First-principles data

r2SCAN+rVV10 predicts that orthorhombic VTe3 [Cmcm] has a calculated band gap of 0.00 eV. r2SCAN+rVV10 gives cubic Mo3Zn2N [P4_132] a volume of 12.9 Å³ per atom. the study of a defect (r2SCAN+rVV10, against HSE06's band edges) gives an interstitial H atom in trigonal InGeSe3 [P-31m] a defect's formation energy in mid-gap, under the growth that favours it of 1.17 eV. r2SCAN+rVV10 predicts that the (001) surface plane of tetragonal Ag2HgSiTe4 [I-42m] (same orientation, cut at a different position) (remark: may be polar) has a surface energy of 0.87 J/m². r2SCAN gives Ta5Ge3 [I4/mcm] a shear modulus of 119 GPa and a Young's modulus of 301 GPa. r2SCAN+U predicts that monoclinic Ca8BiMo15O32 [C2/m] has a magnetic moment of 0.05 μB per atom. r2SCAN gives the (110) surface of ZrRh [Pm-3m] an adsorption energy of H by r2SCAN of -0.71 eV, an adsorption energy of S by r2SCAN of -3.204 eV and an adsorption energy of H less that of S by r2SCAN of 2.49 eV. r2SCANh gives orthorhombic KGe3As3 [Pnma] a volume of 26.9 Å³ per atom. r2SCAN+rVV10 predicts that orthorhombic potassium pentasulfide [P2_12_12_1] has a bulk modulus of 18 GPa. LDA gives the (001) surface of Sc3Ir4Zn [P4/mmm] a surface energy of 2.47 J/m². r2SCANh gives monoclinic Be16Si16As31N [C2] a formation energy of -0.31 eV per atom. HSE06 predicts that cubic erbium pyrogermanate (remark: 4f levels left out) has a calculated least direct gap of 5.51 eV. the study of doping limits (r2SCAN+rVV10, against HSE06's band edges) predicts that Cu2MgSnS4 [I-42m] has a n-type doping limit below the conduction-band bottom of 0.69 eV, a p-type doping limit above the valence-band top of 0.17 eV and a lower doping limit of 0.17 eV. r2SCAN gives the (10-13) surface plane of trigonal Pt3Be2 [P-3m1] a surface energy of 2.17 J/m². derived from a search for surface states (r2SCAN+rVV10) gives tetragonal SrAl2Te4 [I422] a share of the crystal's semilocal gap that the face keeps of 100 %. r2SCAN gives ZrOTe [P4/nmm] a formation energy of -2.37 eV per atom.